Simulation summary

r2SCAN+rVV10 gives GeMoO5 [Cc] a volume of 10.8 Å³/atom. r2SCAN+rVV10 gives the silver bismuth oxide Ag₂Bi₂O₃ [No. 5] a volume of 17.4 Å³/atom. HSE06 predicts that ordered Ba₁.₅Sr₀.₅YSbO₆ [No. 146] has a volume of 14.7 Å³/atom. r2SCAN predicts that TiVOsAl intermetallic [No. 216] has a volume of 14.5 Å³/atom. r2SCAN predicts that Ga8C [P63/mmc] has a volume of 17.4 Å³/atom. r2SCAN gives the indium germanide InGe [No. 2] a volume of 24.8 Å³/atom. r2SCAN+rVV10 predicts that ordered In₀.₆Ga₀.₄Sb [No. 139] has a volume of 26.7 Å³/atom. r2SCAN+rVV10 gives the nickel zinc arsenide Ni₂ZnAs₂ [No. 166] a volume of 15.6 Å³/atom. r2SCAN+U+rVV10 predicts that InVI3 [Pnma] has a volume of 33.8 Å³/atom. r2SCAN+rVV10 predicts that the neodymium bismuth platinum oxide NdBiPtO₆ [No. 163] (no spin) has a volume of 14.1 Å³/atom. r2SCAN gives FLiMoO₄Zn [No. 58] (no spin) a volume of 13.8 Å³/atom. r2SCAN gives the cobalt rhodium silicide Co₃RhSi₂ [No. 123] a volume of 11.4 Å³/atom.